Within HSE06, Mn2FeIn in P4/mmm (remark: doubtful: this method may have relaxed the cell to another structure than the given one) is found to have a frequency of the lowest Γ-point optical mode (negative values denote imaginary frequencies) of 137.8 1/cm.
KCd2InSe4 in I-42m ((001) in-plane biaxial strain of +3%) was studied in PBEsol (remark: doubtful: it relaxed to a cell whose proportions differ from the given one's by over 8%; without LO-TO splitting), where its highest phonon wavenumber at q = 0 (without LO–TO splitting) equals 216 1/cm.
CaZrH6 in Fm-3m was studied in PET-MAD-S 1.6 (machine-learned potential), where its frequency of the lowest Γ-point optical mode (negative values denote imaginary frequencies) equals -514.6 1/cm.
Within PBEsol, ordered EuS0.25Se0.5Te0.25 in Cmmm is found to have a density of states within about 0.2 eV of the Fermi energy of 1.722 states/eV per atom, a spin polarization near the Fermi level of 93.94 %, a Voigt–Reuss–Hill shear modulus of 34.82 GPa, an E_Hill of 84.53 GPa, a highest spin moment of any atom of 6.773 μ_B and an isotropic Poisson ratio (VRH) of 0.214.
LaGa2AlSb4 in C2/m (lattice fixed to that of InGa2AlSb4) was studied in PBEsol (remark: without LO-TO splitting), where its highest phonon wavenumber at q = 0 (without LO–TO splitting) equals 240 1/cm.
BeZn3Te4 in I-42m ((001) in-plane biaxial strain of +1%) was studied in PBEsol+D3, where its computed electronic band gap equals 1.60 eV.
ScZrSnC in P63mc was studied in PBEsol, where its density of states within about 0.2 eV of the Fermi energy equals 0.268 states/eV per atom, its Voigt–Reuss–Hill shear modulus equals 81.87 GPa, its E_Hill equals 199.8 GPa, its c11 equals 239.7 GPa, its c12 equals 64.86 GPa and its c13 equals 59.68 GPa.
Within PBEsol, In4Sn in C2/m ((001) in-plane biaxial strain of -0.75%) is found to have a V/N of 25.4 Å^3/atom.